First-principles data

tetragonal Na₄Ag₄SeSTe₂ [I4mm] by r²SCAN => effective mass of electrons 0.13 m0
monoclinic LiZnPTe₂Se₂ [C2] by r²SCAN => effective mass of electrons 0.69 m0
monoclinic YLuSi₂O₇ [C2] by GGA-PBE => effective mass of electrons 0.50 m0
monoclinic Mo₂S₂SeTe [Pm], nanosheet, 2L by GGA-PBE (remark: doubtful) => effective mass of electrons 0.64 m0
trigonal Sb₂Cl₃I₃ [P31m] by DFT-LDA => effective mass of electrons 0.38 m0
monoclinic Li₃PSe₃S [Cm] by PBE+D4 (remark: doubtful) => effective mass of electrons 1.05 m0
monoclinic scandium indium aluminum nitride (ScIn₂AlN₄) [Cm] by r²SCAN => effective mass of electrons 0.22 m0
orthorhombic Na₄SeSO₈ [F222] by GGA-PBE => effective mass of electrons 0.79 m0
rhombohedral GeBi₂Te₄ [R3̄m], nanosheet, 2L by DFT-LDA => effective mass of electrons 0.09 m0
Janus SnSSe [P3m1], sheet, 4 layers by PBE+D3(BJ) => effective mass of electrons 0.36 m0
monoclinic aluminum indium gallium phosphide (AlIn₂Ga₃P₆) [Cm] by revPBE+D3(BJ) => effective mass of electrons 0.15 m0
CdTeMoO6 [P-421m] by r2SCAN+D3(BJ) => effective mass of electrons 1.57 m0
monoclinic Si₃Sn₂Ge [Cm] by r²SCAN => effective mass of electrons 0.28 m0
rhombohedral BiScSTe₂ [R3m] by PBE+D3(BJ) (remark: doubtful: the gap is so narrow that the bands may be inverted) => effective mass of electrons 0.65 m0
2H-WTe₂ [P6₃/mmc], nanosheet, 2L by DFT-LDA => effective mass of electrons 0.30 m0
Cs2PbCl6 [I4/mmm] by PBE+D3(BJ) => effective mass of electrons 0.47 m0
triclinic scandium gallium aluminum nitride (ScGaAl₆N₈) [P1] by PW91 => effective mass of electrons 0.30 m0
SnCSi22 [Amm2] by r²SCAN => effective mass of electrons 0.27 m0
tetragonal cesium thallium tin chloride (Cs₃TlSn₂Cl₁₂) [P4̄m2] by r²SCAN => effective mass of electrons 0.58 m0
monoclinic Y₂TaSbO₈ [P2] by PW91 => effective mass of electrons 1.05 m0
monoclinic lanthanum lutetium yttrium oxide (LaLuY₂O₆) [Cm] by GGA-PBEsol (remark: doubtful) => effective mass of electrons 1.11 m0
monoclinic lead tin sulfide (PbSnS₂) [P2₁/m], nanosheet, 3L by DFT-LDA (remark: doubtful: the cells may differ in a second way, such as a distortion that only some of them made, so their differences needn't come from the stated change) => effective mass of electrons 0.23 m0
monoclinic Sn₂SSe₃ [Pc], nanosheet, 2L by TPSS (remark: doubtful) => effective mass of electrons 0.32 m0
hexagonal BN [P6̄m2], nanosheet, 2L by DFT-LDA => effective mass of electrons 0.50 m0